Calculated properties

hybrid DFT (HSE06) gives HgGaSbSe [R3m] a computed lowest direct bandgap of 0.250 eV.
DFT (PBEsol) gives Al3NO7 [R3m] a computed lowest direct bandgap of 2.609 eV.
hybrid DFT (HSE06) gives Ba4Pt [Pm-3m] a computed band-gap energy of 0.00 eV.
PET-OMat-S (machine-learned potential) gives YBiO₄ [I4₁/amd, #141] an atomic volume of 16.1 Å^3/atom.
PET-OMat-S (machine-learned potential) predicts that NiZnGe₆N₆ [Fm-3m, #225] has a bulk modulus B of 29 GPa.
rev-vdW-DF2 predicts that Mo2SSe3 [Pmm2] has a computed lowest direct bandgap of 0.978 eV.
DFT (PBEsol) predicts that TiBi₂FeO₆ [R-3, #148] (+3% biaxial strain in the (0001) plane) (remark: doubtful: the gap is so narrow that the bands may be crossed or inverted) has a computed band-gap energy of 0.08 eV.
vdW-DF-cx predicts that tetradymite-type Bi₂Se₂Te (+3% biaxial strain in the (11-20) plane) has a m_h* (harmonic average over directions) of 0.453 mₑ.
DFT (r2SCAN) predicts that Al4CO4 [Cmc21] has a median optical transition energy E_med of 9.777 eV.
PBE+U gives K₂CrSiO₅ [Pmmn, #59] a maximum site-projected spin moment of 2.120 μB.
mBEEF gives AgAu₂Al₃In [Amm2, #38] a computed band-gap energy of 0.00 eV.
hybrid DFT (HSE06) gives Sr4Ca2SnGeSe8 [C2/m] (+1.2% shear strain between [001] and [010]) a computed lowest direct bandgap of 2.334 eV.